{"formula": "HfSi", "sg": "Pnma", "case": "0.2 at.% excess Hf", "xc": "RPBE + dilute-defect thermodynamics", "remark": "the same calculation in r2SCAN missed its lab check on diffusion in compounds; a lower path may exist", "Ea,eff for V_Hf-mediated diffusion along [001] at 300 °C (formation + migration) [eV]": 7.74, "total effective activation energy Qc for diffusion parallel to the c axis by the Si antisite/vacancy defect pair at 300 °C, sum of formation and migration terms [eV]": 13.50, "Q_eff for c-axis diffusion via divacancies at 300 °C, E_f + Em [eV]": 5.51, "effective activation energy of Hf interstitial diffusion along the c axis at 300 °C (formation + migration) [eV]": 7.28}